crystal, symmetry, case, method, remark, magnetic moment per atom [μB per atom], expt.
Fe3CoB2, Fmm2, "(110) slab, 3.6 Å thick film", PBE, -, 1.33, -
fcc nickel, -, "(110) slab, 11.0 Å thick film", PBEsol, -, 0.64, -
CoAgAl2, P4/mmm, "(110) slab, 4.0 Å thick film", PBEsol, doubtful, 0.14, -
nickel thiogallate, P-3m1, "ultrathin sheet, 2-layer", r2SCAN+D3(BJ), not the ground state, 0.29, -
CrPtTe2, P-3m1, -, LDA, -, 0.74, -
NbMnP, Pnma, "(010) slab, 3.6 Å thick film", r2SCAN, -, 0.61, -
Ti3VO8, Cm, -, TPSS, -, 0.08, -
dicobalt boride, I4/mcm, "(101) slab, 4.8 Å thick film", LDA, -, 0.65, -
CaMnSi, P4/nmm, "(100) slab, 5.8 Å thick film", PBE, -, 0.70, -
O3-potassium chromium disulfide, -, -, LDA, -, 0.75, -
CoPt2Ni, Pmmm, "(110) slab, 4.4 Å thick film", PBE, -, 0.97, -
Mn2SbPSe6, -, ultrathin sheet, PW91, -, 0.80, -
CuAl2-type iron hemiboride, -, -, LDA, -, 0.94, "saturation moment per atom = 1.27 μB (0 K, absolute saturation)"
CoNiCu, -, "(100) film, about 12 Å thick ({0001} on the underlying hexagonal axes)", PBEsol, -, 0.73, -
CrNbS2Se2, P2/m, "ultrathin sheet, 1 monolayer", rev-vdW-DF2, -, 0.41, -
CoAl2, P-3m1, "(11-20) slab, 5.5 Å thick film", LDA, -, 0.21, -